First-principles data

crystal  system  theory  remark  result
amorphous phase of InGaZnO<sub>4</sub> (3 K/ps quench)  In atom (bonded to 5 O; to 6 O without the defect; 2.48 Å from the defect) at an O vacancy (charge 0; the missing O was bonded to 2 In, 1 Ga and 1 Zn; nearest metals Ga at 1.5 Å, Zn at 1.8 Å, In at 2.0 Å, In at 2.5 Å and Zn at 3.3 Å)  HSE06 on r²SCAN geometries  such values missed their lab check, which had only other elements; a learned potential made the glass  C_Q(¹¹⁵In) -204 MHz
amorphous 4:1:1 indium-gallium-zinc oxide  In atom (bonded to 5 O; 3.50 Å from the defect) at an O vacancy holding one H (charge +1; as H on metal; the missing O was bonded to 4 In; nearest metals In at 2.0 Å, In at 2.1 Å, In at 2.2 Å, In at 2.8 Å and In at 3.7 Å)  r2SCAN meta-GGA  such values missed their lab check, which had only other elements; a learned potential made the glass  C_Q(¹¹⁵In) 158 MHz; η<sub>Q</sub> 0.71
amorphous In2O3  In atom (neighbours O at 2.11, 2.15, 2.21, 2.25 and 2.31 Å; H at 1.90 Å; nearest metal In at 3.18 Å; 1.9 Å from the defect) at interstitial H (charge -1; as H on metal; nearest metals In at 1.9 Å, In at 2.0 Å, In at 2.8 Å, In at 2.8 Å and In at 3.1 Å)  HSE06 on r²SCAN geometries  such values missed their lab check, which had only other elements; a learned potential made the glass; usually not the lowest form at this charge; includes a lasting rearrangement of the glass  C_Q(¹¹⁵In) -197 MHz; η<sub>Q</sub> 0.64
amorphous 2:2:1 indium-gallium-zinc oxide  In atom (neighbours O at 2.12, 2.13, 2.18, 2.20 and 2.34 Å; H at 1.86 Å; nearest metal In at 3.04 Å; 1.86 Å from the defect) at interstitial H (charge -1; as H on metal; nearest metals In at 1.9 Å, In at 2.0 Å, Ga at 2.6 Å, Ga at 3.1 Å and In at 3.1 Å)  HSE06 on r²SCAN geometries  such values missed their lab check, which had only other elements; a learned potential made the glass; usually not the lowest form at this charge  C_Q(¹¹⁵In) -125 MHz; η<sub>Q</sub> 0.33
amorphous In-Ga oxide (In:Ga = 1:2)  In atom (bonded to 5 O and 1 H; to 5 O without the defect; 2.12 Å from the defect) at an O vacancy holding one H (charge +1; as H on metal; the missing O was bonded to 4 In; nearest metals In at 2.1 Å, In at 2.2 Å, In at 2.3 Å, Ga at 3.3 Å and In at 3.6 Å)  HSE06 on r²SCAN geometries  such values missed their lab check, which had only other elements; a learned potential made the glass  C_Q(¹¹⁵In) 166 MHz
amorphous 4:2:3 indium-gallium-zinc oxide  In atom (bonded to 6 O; 3.67 Å from the defect) at an O vacancy holding one H (charge +1; as H on metal; the missing O was bonded to 3 In and 1 Zn; nearest metals In at 2.1 Å, In at 2.3 Å, Zn at 2.4 Å, In at 2.7 Å and Zn at 3.1 Å)  r2SCAN meta-GGA  such values missed their lab check, which had only other elements; a learned potential made the glass  C_Q(¹¹⁵In) -117 MHz; η<sub>Q</sub> 0.17